AgCu in R-3m
functional: AM05
mean atomic volume: 14 Å³/atom

Sr2RuAlO6 in Fm-3m, under biaxial strain of +1% in the (001) plane
functional: MACE-MPA-0 (machine-learned potential)
remark: not the ground state
mean atomic volume: 12 Å³/atom

Lu2ZrInO in P4/mmm
functional: PBEsol
mean atomic volume: 19 Å³/atom

In2Ga2AsSbP2 in Pm, 0.5 GPa
functional: PBEsol
mean atomic volume: 25 Å³/atom

YInSe2 in Amm2
functional: SevenNet-0 (machine-learned potential)
mean atomic volume: 25 Å³/atom

InAuSn in F-43m
functional: WC
mean atomic volume: 24 Å³/atom

CSi7 in Cm
functional: r2SCAN
mean atomic volume: 17 Å³/atom

TiRhPt in Imm2
functional: AM05
mean atomic volume: 14 Å³/atom

Ti2VC3 in Immm
functional: r2SCAN
mean atomic volume: 10 Å³/atom

CuZrSn in P6_3mc
functional: r2SCAN
mean atomic volume: 19 Å³/atom

Na2LiTaS4 in P-42m, under uniaxial strain of +1% in the [100] direction
functional: LDA
mean atomic volume: 34 Å³/atom

Ca6InGaO2 in Fm-3m, at 1 GPa
functional: r2SCAN+SOC
mean atomic volume: 22 Å³/atom

BaSrCa2Sb2 in I4mm
functional: r2SCAN
mean atomic volume: 36 Å³/atom

MgTiN2 in R-3m
functional: LDA
mean atomic volume: 9 Å³/atom

Sr2AgCu in R3m
functional: r2SCAN
mean atomic volume: 34 Å³/atom

Sr2CdO3 in P-3m1
functional: HSE06
mean atomic volume: 16 Å³/atom